gaseous Ir(acac), name: (acetylacetonato)iridium | PBE0-D3(BJ)//ωB97X-D3(BJ) (remark: not checked against measurements; a ground state's spin is unsure) | electron affinity E(optimized neutral) − E(optimized anion) 0.67 eV
gaseous Ta(O)H2, name: dihydridooxotantalum | ωB97M-V//ωB97X-D3(BJ) (remark: not checked against measurements; a ground state's spin is unsure; spin-contaminated) | electron affinity E(optimized neutral) − E(optimized anion) 1.30 eV | VDE of the anion 1.50 eV
gaseous NCC | ωB97M-V//ωB97X-D3(BJ) (remark: not checked against measurements) | electron affinity E(optimized neutral) − E(optimized anion) 2.83 eV
gaseous C5H7N2 (SMILES [CH2]n1[c-][n+](C)cc1) | ωB97M-V//ωB97X-D3(BJ) (remark: not checked against measurements) | electron affinity E(optimized neutral) − E(optimized anion) 0.33 eV
gaseous GeHMe2Cl, name: chlorodimethylgermane | r2SCAN-D4//ωB97X-D3(BJ) (remark: not checked against measurements; the ion is at best metastable; a dipole-bound anion wouldn't show in this basis) | electron affinity E(optimized neutral) − E(optimized anion) -0.06 eV
gaseous ZnCl(PH3), name: chloro(phosphine)zinc | ωB97M-V//ωB97X-D3(BJ) (remark: not checked against measurements) | adiabatic electron affinity EA_ad (anion fragments into a weakly bound complex) 2.08 eV
gaseous BCl2(NSi2H6), name: dichloro(disilylamino)borane | CCSD(T)//ωB97X-D3(BJ) (remark: not checked against measurements; the ion is at best metastable) | electron affinity E(optimized neutral) − E(optimized anion) 0.02 eV | VDE of the anion 1.76 eV
gaseous SiH2(NC4H8), name: dihydrido(pyrrolidino)silicon | ωB97M-V//ωB97X-D3(BJ) (remark: not checked against measurements) | electron affinity E(optimized neutral) − E(optimized anion) 1.20 eV
gaseous Ni(CO)2(OH2), name: aquadicarbonylnickel | B2GP-PLYP-D3(BJ)//ωB97X-D3(BJ) (remark: not checked against measurements; the double hybrid and the other functionals disagree; spin-contaminated) | adiabatic electron affinity EA_ad (anion fragments into a weakly bound complex) -1.68 eV | VDE of the anion (dissociated into weakly bound fragments) -0.65 eV
gaseous Ti(MeCp)Cl2, name: dichloro(methylcyclopentadienyl)titanium | ωB97M-V//ωB97X-D3(BJ) (remark: not checked against measurements) | electron affinity E(optimized neutral) − E(optimized anion) 1.51 eV
gaseous CH3CH2OSi(CH2CH2)(OCH2CH3)2 | ωB97M-V//ωB97X-D3(BJ) (remark: not checked against measurements) | EA (adiabatic, to the rearranged anion) 0.67 eV
gaseous AlMe2(OiPr), name: isopropoxodimethylaluminium (DMAI) | PBE0-D3(BJ)//ωB97X-D3(BJ) (remark: not checked against measurements; the ion is at best metastable) | electron affinity E(optimized neutral) − E(optimized anion) 0.02 eV | VDE of the anion 0.81 eV
gaseous BiF2, name: bismuth difluoride | B2GP-PLYP-D3(BJ)//ωB97X-D3(BJ) (remark: not checked against measurements; a ground state's spin is unsure) | electron affinity E(optimized neutral) − E(optimized anion) 1.76 eV | VDE of the anion 2.82 eV
gaseous SOCl2, name: thionyl chloride | r2SCAN-D4//ωB97X-D3(BJ) (remark: this method's mean absolute error is over its lab check's limit) | electron affinity E(optimized neutral) − E(optimized anion) 2.59 eV
gaseous Hf(OiPr)4, name: tetraisopropoxohafnium | ωB97M-V//ωB97X-D3(BJ) (remark: not checked against measurements; the ion is at best metastable) | electron affinity E(optimized neutral) − E(optimized anion) -0.67 eV | VDE of the anion 1.48 eV
gaseous AlCl(NC4H8), name: chloro(pyrrolidino)aluminium | ωB97M-V//ωB97X-D3(BJ) (remark: not checked against measurements) | electron affinity E(optimized neutral) − E(optimized anion) 1.87 eV
gaseous LaEtCl, name: chloro(ethyl)lanthanum | ωB97M-V//ωB97X-D3(BJ) (remark: not checked against measurements) | EA (adiabatic, to the rearranged anion) 0.93 eV
gaseous Ge(Me-amd), name: (N,N'-dimethylacetamidinato)germanium | ωB97M-V//ωB97X-D3(BJ) (remark: not checked against measurements; the ion is at best metastable) | EA (adiabatic, to the rearranged anion) -0.02 eV
gaseous InH2(CO), name: carbonyldihydridoindium | ωB97M-V//ωB97X-D3(BJ) (remark: not checked against measurements) | electron affinity E(optimized neutral) − E(optimized anion) 1.39 eV
gaseous CF3Br, name: bromotrifluoromethane | PBE0-D3(BJ)//ωB97X-D3(BJ) (remark: not checked against measurements) | electron affinity E(optimized neutral) − E(optimized anion) 0.88 eV | VDE of the anion 3.07 eV
gaseous GaCl(StBu), name: (tert-butanethiolato)chlorogallium | ωB97M-V//ωB97X-D3(BJ) (remark: not checked against measurements) | electron affinity E(optimized neutral) − E(optimized anion) 2.62 eV
gaseous V(vinyl)Cl2, name: dichloro(vinyl)vanadium | ωB97M-V//ωB97X-D3(BJ) (remark: not checked against measurements) | EA (adiabatic, to the rearranged anion) 2.29 eV
gaseous SiH(thf), name: hydrido(tetrahydrofuran)silicon | ωB97M-V//ωB97X-D3(BJ) (remark: not checked against measurements) | adiabatic electron affinity EA_ad (anion fragments into a weakly bound complex) 0.54 eV
gaseous SiH(NHMe), name: hydrido(methylamido)silicon | B2GP-PLYP-D3(BJ)//ωB97X-D3(BJ) (remark: not checked against measurements; more diffuse functions might bind the anion more; the ion is at best metastable) | electron affinity E(optimized neutral) − E(optimized anion) -0.08 eV | VDE of the anion 0.14 eV